DFT results

According to ωB97X-D3(BJ), gaseous MoH2Cl4⁺ (doublet, in loosely held pieces, cation of: tetrachlorodihydridomolybdenum) has a minimum internuclear distance r_min(Mo–H) of 3.338 Å and a minimum internuclear distance r_min(Mo–Cl) of 2.154 Å.

According to scalar-relativistic MP2, a two-atom system of uncharged O and Y in free space (CM-frame energies, classical scattering off the repulsive wall of the lowest electronic state found) (remark: not checked against measurements) has a transport cross section at 100 eV of 2.57 Å², a transport cross section at 300 eV of 1.60 Å² and a transport cross section at 1000 eV of 0.780 Å².

At the LAK with a full core hole on r2SCAN geometries level, an O atom (neighbours Zn at 1.94 Å (which has 4 O), Zn at 2.08 Å (6 O), In at 2.10 Å (6 O), Zn at 2.13 Å (5 O)) in amorphous InGaZnO4 (defect-free, quenched sample 7, 1 eV broadening, energy scale calibrated to ZnO's measured peak) (remark: such values missed their lab check; a learned potential made the glass) shows an O K-edge absorption threshold (taken at a cross-section of 0.25 Mb) of 531.47 eV, a centre of gravity of the oxygen K-edge X-ray absorption spectrum over 528–548 eV of 538.61 eV, a position of the 1st of 4 absorption peaks at the O K edge of 533.6 eV, a photon energy of O K-edge absorption peak 2 of 4 of 535.7 eV, an energy position of peak 3 of 4 in the O K-edge absorption spectrum of 541.4 eV and a location of the 4th of 4 maxima in the O K-edge absorption cross-section of 544.1 eV.

According to HSE06-D3(BJ)//r2SCAN+rVV10, the etch step (*O)2Si(CH3)2 + HF(g) → (*O)SiF(CH3)2 + *OH (HF breaking the Si-O back bond) on a-SiO2 with 4.1 Si-CH3 groups/nm² (at the Si atom initially bonded to two O (1.64, 1.65 Å) and two C (1.84, 1.85 Å), 1.65 Å bond cleaved, 1.45 nm² surface cell) (remark: not checked against measurements; may include the release of crowding strain; one patch of a glass that a learned potential made; one site of one small amorphous model) has a ΔE (separated reactants → product) of -0.24 eV.

According to HSE06, w-ZnO with 4.17% Si and 4.17% compensating vacancies on the cation sublattice (stress-free, Zn44Si2O48 SQS supercell, one configuration) (remark: not checked against measurements) has a thickness coupling coefficient kt² of 6.4 %.

According to B3LYP-D4/C-PCM with no outer waters, [Au(CH4N2S)2]⁺ dissolved in water (linear, singlet, ligand bound by 2 S; ligand, in any protonation state: thiourea) has an Au–S(ligand) distance of 2.334 Å.

According to PBEsol, Mo self-diffusion along the coincidence interface of Mo(110) with Ta-terminated WC-type TaN(0001) (15:14 lattice match, 0.4° rotation, strains of 1.4% and -0.7% in TaN) (remark: the same calculation in r2SCAN missed its lab check; an idealized interface; metastable, as the host can rebuild around the defect) has a minimum activation energy over directions, referenced to bulk diffusion of -0.37 eV.

According to r2SCAN, P21/c ZrO2 with 6.25% of the cations replaced by In, charge-balanced by O vacancies at 1.56% site concentration (+2% biaxial strain relative to the polar phase's (001) plane, lowest-energy orientation for this phase, one Zr30In2O63 SQS cell) (remark: not checked against measurements) has an εr^S (static, mean) of 19.7, a static relative permittivity perpendicular to the film, strain fixed, long and twofold axes in-plane of 22.2, an average high-frequency dielectric constant ε∞ of 4.78, a lowest principal low-frequency permittivity at constant strain, electronic plus ionic of 16.6, a middle eigenvalue of the static dielectric tensor at fixed strain of 20.4 and a maximum principal value of the clamped static dielectric tensor (constant strain) of 22.2.

At the DD-RSH-CAM level, Na at the Ge position in cristobalite-like GeSe2 [I-42d] (remark: this charge state isn't settled) shows a shortest Na–Se bond length, q = -1 of 2.68 Å, an off-center distance of the Na dopant, charge state -1 of 1.91 Å, a shortest Na–Se bond length, q = -3 of 2.73 Å and an off-center distance of the Na dopant, charge state -3 of 0.04 Å.

According to RPBE//r2SCAN+rVV10, the removal of one surface atom as TiBr4(g) on clean (101) surface of anatase TiO2 with 3.4 O nm⁻² exchanged for Br at a ratio of 2 Br per O (simulation cell with a 1.16 nm² cross-section parallel to the surface) (remark: not checked against measurements; an upper bound) has a lowest-energy removal cost among the sites examined, any ligands taken off the surface of -0.51 eV.

At the CCSD(T)//ωB97X-D3(BJ) level, the gas-phase electron-impact dissociative ionization Mo(PF3) + e⁻ → Mo⁺ + PF3 + 2e⁻ (remark: not checked against measurements; a ground state's spin is unsure) shows a thermochemical threshold at 0 K of 7.16 eV.

At the DD-r2SCAN level, Re at the Hf position in monoclinic HfO2 [P2_1/c] (total magnetization (μB): 3 for q = -2, 2 for q = -3, metastable minimum for q = -3) (remark: one charge is never the lowest (negative U); the spin is unsure; such values missed their lab check) shows a Franck-Condon photoionization energy for electron release from charge -3 of 1.45 eV.